Calculated properties

formula; system; functional; shortest nonbonded distance from adsorbate H to surface Ru [Å]
acetylacetone (enol) adsorbed on Ru(0001), with a full layer of H in fcc hollows; molecular adsorption, coverage 0.99 nm⁻²; r2SCAN+rVV10; 3.14